Calculated properties

the gas-phase dissociative electron attachment e⁻ + n-C3F7I → CF3CF2CFI + F⁻, parent molecule: heptafluoro-1-iodopropane
functional: PBE0-D3(BJ)//ωB97X-D3(BJ)
remark: not checked against measurements
0 K thermochemical threshold energy: 1.42 eV

dissociative electron ionisation of an isolated CH2OH molecule into CH2⁺, neutral OH and 2 outgoing electrons, parent molecule: hydroxymethyl radical
functional: ωB97M-V//ωB97X-D3(BJ)
remark: not checked against measurements
0 K thermochemical threshold energy: 14.84 eV

ZrCl2⁻ + OH channel of dissociative attachment to ZrCl2(OH) in the gas phase
functional: PBE0-D3(BJ)//ωB97X-D3(BJ)
remark: not checked against measurements
0 K thermochemical threshold energy: 4.28 eV

gas-phase dissociative ionization e⁻ + ZnMe(OEt) → ZnMe⁺ + OEt + 2 e⁻
functional: CCSD(T)//ωB97X-D3(BJ)
remark: not checked against measurements; a structure keeps a stray imaginary mode
0 K thermochemical threshold energy: 11.16 eV

gas-phase dissociative electron attachment e⁻ + SnCl4(NCMe) → SnCl3(NCMe)⁻ (as loosely held pieces) + Cl, NCMe: acetonitrile
functional: r2SCAN-D4//ωB97X-D3(BJ)
remark: not checked against measurements
0 K thermochemical threshold energy: -0.74 eV

gas-phase dissociative electron attachment e⁻ + EtC≡CEt → CH3CH2CCCH2⁻ + CH3, parent molecule: 3-hexyne
functional: CCSD(T)//ωB97X-D3(BJ)
remark: not checked against measurements
0 K thermochemical threshold energy: 2.54 eV

reaction CaO(g) + e⁻ → Ca⁺(g) + O⁻(g) + e⁻
functional: CCSD(T)//ωB97X-D3(BJ)
remark: not checked against measurements
0 K thermochemical threshold energy: 8.66 eV

gas-phase dissociative ionization e⁻ + Al(EtCp)Me2 → Al(EtCp)Me + CH3⁺ + 2 e⁻
functional: PBE0-D3(BJ)//ωB97X-D3(BJ)
remark: not checked against measurements
0 K thermochemical threshold energy: 13.15 eV

dissociative electron ionisation of an isolated B(SH)2 molecule into B(SH)⁺, neutral SH and 2 outgoing electrons
functional: CCSD(T)//ωB97X-D3(BJ)
remark: not checked against measurements
0 K thermochemical threshold energy: 12.48 eV

Br⁺ fragment ion production via e⁻ + WClBr2 → WClBr + Br⁺ + 2e⁻ in the gas phase
functional: ωB97M-V//ωB97X-D3(BJ)
remark: not checked against measurements; a ground state's spin is unsure
0 K thermochemical threshold energy: 15.44 eV

gas-phase ion-pair dissociation e⁻ + TiCl4(CO) → TiCl3(CO)⁺ + Cl⁻ + e⁻
functional: r2SCAN-D4//ωB97X-D3(BJ)
remark: not checked against measurements
0 K thermochemical threshold energy: 7.88 eV

the gas-phase dissociative electron attachment e⁻ + GeCl2Br2 → GeClBr2 + Cl⁻
functional: PBE0-D3(BJ)//ωB97X-D3(BJ)
remark: not checked against measurements
0 K thermochemical threshold energy: 0.10 eV